Computed values

reactant complex of the gas-phase protolysis ScCp2Cl + HCOOH → Sc(HCOO)CpCl + CpH, singlet
functional: ωB97M-V//ωB97X-D3(BJ)
remark: not checked against measurements
enthalpy at 298 K relative to the separated reactants: -110.5 kJ/mol

Si(111) with each surface Si atom capped by one hydrogen atom, reaction Si-H* + SiH(NMe2)3 → Si-SiH(NMe2)2* + HNMe2 (ligand exchange on a hydrogen-ended surface), 1.15 nm² cell
functional: r²SCAN+rVV10
change in the cell's outward dipole (after the step, with any gaseous product gone, from the surface before the step): 0.35 e Å

bare Pt(111), ordered monolayer of the carboxylic acid C12H24O2 (R-COOH → RCOO* + ½ H2, R = undecyl)
functional: rev-vdW-DF2
remark: not checked against measurements; a small difference, which magnifies errors
reaction energy per added molecule (on going from 3.75 to 4.28 per nm², negative if favourable): -0.9 eV
reaction energy per added molecule (on going from 4.28 to 5.00 per nm², negative if favourable): -1.1 eV

cadmium telluride (CdTe), Ta incorporated on the Cd sublattice (Ta_Cd)
functional: DFT-HSE06
emission width at 300 K (electron capture at charge +2): 0.25 eV

reaction Ru(CH2CHCHCH2)(PhEt)* → Ru(CH2CHCHCH2)* + PhEt* on Ru(10-15) precovered with 5.9 O per nm², 1.69 nm² cell, PhEt: ethylbenzene
functional: harmonic transition-state theory on optB88-vdW//rev-vdW-DF2
remark: the same calculation in rev-vdW-DF2 missed its lab check on clean surfaces' barriers; the layer rearranges into a higher form than its reference, and a lower one may exist; the search may have missed a lower arrangement of the layer; a lower path, on which other bonds change too, may exist; only an estimate, as no saddle converged; may be too fast, as any rise to the separated fragments isn't counted
log10 of the forward rate constant in s⁻¹ (200 °C): 8.5
log10 of the forward rate constant in s⁻¹ (300 °C): 9.2
log10 of the forward rate constant in s⁻¹ (400 °C): 9.7
log10 of the reaction probability per collision from the gas (300 °C, if the layer doesn't block it): 0.0

monoclinic hafnium oxide (#14), Y-W pair (Y_Hf–W_Hf), charge 0, spin 1/2, about C1 symmetry, nucleus: Hf with 7 O at 2.04 to 2.23 Å, 3.4 Å from the atom with the most spin
functional: DD-PBE0 on HSE06 geometries
net spin on the atom (in its Voronoi cell): 0.006 electrons

splitting of adsorbed SiF3CH3 into adsorbed SiF2CH3 and one fluorine adatom on the silicon-terminated (210) face of HfSi (axis lengths b < c < a)
functional: rev-vdW-DF2
remark: not checked against measurements
reaction energy (each species adsorbed separately): -0.58 eV

cubic aluminum antimonide (AlSb) (#216), O_Sb at the Sb core of the 30° Shockley partial dislocation, Burgers vector 1/6⟨112⟩, line along ⟨110⟩, glide plane (111), core structure: glide set, with its core atoms paired along the line, one defect per 17.5 Å of line
functional: DFT-r2SCAN
remark: this method missed its lab check in Si; includes the potential of a charged line, which depends on the cell
binding energy to the dislocation (positive if they attract, Fermi level 0.14 eV above the valence band): 1.16 eV
binding energy to the dislocation (positive if they attract, Fermi level 0.78 eV above the valence band): 1.95 eV